{"formula": "Fe2AlO4 spinel", "sg": "Fd-3m", "case": "(110) surface, ending in half a plane of FeO2 over FeAlO2", "xc": "DFT-r2SCAN", "outward shift δz of outer Fe atoms with respect to mid-slab [angstrom]": -0.42}
{"formula": "(101)-oriented YRhSi surface", "sg": "Pnma, #62", "case": "outermost layer Y2Si, subsurface Rh", "xc": "DFT-r2SCAN", "outward shift δz of outer Si atoms with respect to mid-slab [angstrom]": -0.11, "outward shift δz of outer Y atoms with respect to mid-slab [angstrom]": -0.01}
{"formula": "(20-1)-oriented Sr2ScIrO6 surface", "sg": "C2/m, #12", "case": "outermost layer a half-occupied layer of Sc, subsurface 2 O", "xc": "DFT-r2SCAN", "outward shift δz of outer Sc atoms with respect to mid-slab [angstrom]": -0.27}
{"formula": "(101)-oriented MgNiSnO4 surface", "sg": "Imma, #74", "case": "outermost layer a half-occupied layer of Ni, subsurface Mg", "xc": "r2SCAN+U", "outward shift δz of outer Ni atoms with respect to mid-slab [angstrom]": -0.22}
{"formula": "CaAlSiN3 (CASN)", "sg": "P2_1, #4", "case": "(10-1) facet, outermost layer N, subsurface Si", "xc": "DFT-r2SCAN", "outward shift δz of outer N atoms with respect to mid-slab [angstrom]": -0.05}
{"formula": "(011)-oriented PbP7 surface", "sg": "P2_1/c, #14", "case": "outermost layer P, subsurface Pb", "xc": "DFT-r2SCAN", "outward shift δz of outer P atoms with respect to mid-slab [angstrom]": -1.23}
{"formula": "(100)-oriented LiCa2C3H surface", "sg": "P4/mbm, #127", "case": "outermost layer Ca, subsurface C", "xc": "DFT-r2SCAN", "outward shift δz of outer Ca atoms with respect to mid-slab [angstrom]": 0.20}
{"formula": "(100)-oriented LaSbS surface", "sg": "P4/nmm, #129", "case": "outermost layer LaSbS, subsurface LaSbS", "xc": "r2SCAN+rVV10", "outward shift δz of outer La atoms with respect to mid-slab [angstrom]": -0.33, "outward shift δz of outer Sb atoms with respect to mid-slab [angstrom]": 0.18, "outward shift δz of outer S atoms with respect to mid-slab [angstrom]": -0.17}
{"formula": "W(PO4)F", "sg": "C2/c", "case": "(110) surface, ending in half a plane of W over F", "xc": "r2SCAN+U", "outward shift δz of outer W atoms with respect to mid-slab [angstrom]": -1.08}
{"formula": "(110)-oriented rocksalt indium monoselenide surface", "case": "outermost layer a half-occupied layer of InSe, subsurface InSe", "xc": "DFT-r2SCAN", "outward shift δz of outer In atoms with respect to mid-slab [angstrom]": -0.24, "outward shift δz of outer Se atoms with respect to mid-slab [angstrom]": -0.03}
{"formula": "BiCrO3 (bismuth chromite)", "sg": "Pnma, #62", "case": "(001) facet, outermost layer 2 O, subsurface O", "xc": "r2SCAN+U", "outward shift δz of outer O atoms with respect to mid-slab [angstrom]": -0.27}
{"formula": "(001)-oriented CaLaZn3 surface", "sg": "Cmcm, #63", "case": "outermost layer CaLaZn3, subsurface CaLaZn3", "xc": "DFT-r2SCAN", "outward shift δz of outer Ca atoms with respect to mid-slab [angstrom]": -0.06, "outward shift δz of outer La atoms with respect to mid-slab [angstrom]": -0.15, "outward shift δz of outer Zn atoms with respect to mid-slab [angstrom]": -0.16}
{"formula": "(0001)-oriented Ce2N2Se surface", "sg": "P-3m1, #164", "case": "outermost layer a half-occupied layer of Se, subsurface Ce", "xc": "DFT-r2SCAN", "outward shift δz of outer Se atoms with respect to mid-slab [angstrom]": -0.21}
{"formula": "(100)-oriented CaLaMgZn surface", "sg": "P4mm, #99", "case": "outermost layer a half-occupied layer of MgZn, subsurface CaLa", "xc": "DFT-r2SCAN", "outward shift δz of outer Mg atoms with respect to mid-slab [angstrom]": 0.16, "outward shift δz of outer Zn atoms with respect to mid-slab [angstrom]": -0.20}
{"formula": "(10-11)-oriented K4HgAs2 surface", "sg": "R-3m, #166", "case": "outermost layer K, subsurface K and As", "xc": "r2SCAN+rVV10", "outward shift δz of outer K atoms with respect to mid-slab [angstrom]": -0.05}
{"formula": "(11-22)-oriented SrCoRuO6 surface", "sg": "P312, #149", "case": "outermost layer O, subsurface 2 O", "xc": "r2SCAN+U", "outward shift δz of outer O atoms with respect to mid-slab [angstrom]": -0.11}